Calculated properties

When scheelite HfGeO4 is calculated with PET-OMAD-S (machine-learned potential), the C44 is 77.75 GPa, the frequency of the highest optical mode at Γ in the computed cell is 766.3 1/cm, the VRH Poisson's ratio is 0.318, the aggregate compressional wave velocity VP is 6.450 km/s, the isotropic aggregate VS is 3.334 km/s and the θD from elastic constants is 512.1 K.
We ran PET-OMAD-S (machine-learned potential) on ordered In0.8Al0.2Sb [R3m] and found that its C44 is 18.99 GPa, its VRH Poisson's ratio is 0.281, its Vickers hardness (empirical model) is 3.262 GPa, its aggregate compressional wave velocity VP is 3.613 km/s, its isotropic aggregate VS is 1.994 km/s and its θD from elastic constants is 205.3 K.
We ran SevenNet-l3i5 (machine-learned potential) on TaPt [P4/mmm] and found that its C44 is 92.38 GPa, its VRH Poisson's ratio is 0.408, its aggregate compressional wave velocity VP is 3.929 km/s, its isotropic aggregate VS is 1.545 km/s and its θD from elastic constants is 204.4 K.
We ran PET-OMat-S (machine-learned potential) on CaPtBr6 [R-3] and found that its C44 is 13.51 GPa, its VRH Poisson's ratio is 0.272, its aggregate compressional wave velocity VP is 2.597 km/s, its isotropic aggregate VS is 1.453 km/s and its θD from elastic constants is 154.5 K.
We ran PET-MAD-S 1.6 (machine-learned potential) on Ga2GeS [I-42d] and found that its C44 is 39.72 GPa, its VRH Poisson's ratio is 0.285, its aggregate compressional wave velocity VP is 4.751 km/s, its isotropic aggregate VS is 2.605 km/s and its θD from elastic constants is 308.0 K.
We ran Stillinger-Weber (force field) on ordered Cd0.25Zn0.75S0.25Te0.75 [R3m] and found that its C44 is 22.17 GPa, its VRH Poisson's ratio is 0.319, its aggregate compressional wave velocity VP is 4.204 km/s, its isotropic aggregate VS is 2.166 km/s and its θD from elastic constants is 239.5 K.
We ran PBEsol on Ga2Te5 [I4/m] and found that its C44 is 17.80 GPa, its VRH Poisson's ratio is 0.160, its aggregate compressional wave velocity VP is 2.835 km/s, its isotropic aggregate VS is 1.803 km/s and its θD from elastic constants is 189.7 K.
When Y3Ag3ZrTe8 [R-3m] is calculated with PBEsol, the C44 is 9.20 GPa, the VRH Poisson's ratio is 0.361, the aggregate compressional wave velocity VP is 3.255 km/s, the isotropic aggregate VS is 1.516 km/s and the θD from elastic constants is 165.3 K.
When CoAgSn4 [P4/mmm] is calculated with MACE-MPA-0 (machine-learned potential), the C44 is 16.15 GPa, the VRH Poisson's ratio is 0.353, the aggregate compressional wave velocity VP is 3.532 km/s, the isotropic aggregate VS is 1.684 km/s and the θD from elastic constants is 198.0 K.
When ScInSe2 [P63/mmc] is calculated with PBEsol, the C44 is 29.50 GPa, the VRH Poisson's ratio is 0.245, the aggregate compressional wave velocity VP is 3.944 km/s, the isotropic aggregate VS is 2.292 km/s and the θD from elastic constants is 262.0 K.
We ran PET-OMat-S (machine-learned potential) on TiCo4Ag3 [I4/mmm] and found that its C44 is 73.23 GPa, its VRH Poisson's ratio is 0.321, its aggregate compressional wave velocity VP is 4.644 km/s, its isotropic aggregate VS is 2.385 km/s and its θD from elastic constants is 329.9 K.
We ran PBEsol on TaCr [Pm-3m] and found that its C44 is 46.31 GPa, its VRH Poisson's ratio is 0.371, its aggregate compressional wave velocity VP is 4.931 km/s, its isotropic aggregate VS is 2.232 km/s and its θD from elastic constants is 308.3 K.
When MgZrIrIn [F-43m] is calculated with PBEsol, the C44 is 97.48 GPa, the VRH Poisson's ratio is 0.335, the aggregate compressional wave velocity VP is 4.612 km/s, the isotropic aggregate VS is 2.297 km/s and the θD from elastic constants is 295.0 K.
When ordered Ga0.25Al0.75As0.25Sb0.75 [P3m1] is calculated with PBEsol, the C44 is 23.31 GPa, the VRH Poisson's ratio is 0.282, the Vickers hardness (empirical model) is 4.275 GPa, the aggregate compressional wave velocity VP is 4.587 km/s, the isotropic aggregate VS is 2.528 km/s and the θD from elastic constants is 277.3 K.
We ran PBEsol on NaAuS2 [P4/mbm] and found that its C44 is -2.69 GPa.
We ran SevenNet-0 (machine-learned potential) on Hf2Ti3N4 [P-3m1] and found that its C44 is 74.88 GPa, its VRH Poisson's ratio is 0.314, its aggregate compressional wave velocity VP is 5.772 km/s, its isotropic aggregate VS is 3.007 km/s and its θD from elastic constants is 444.2 K.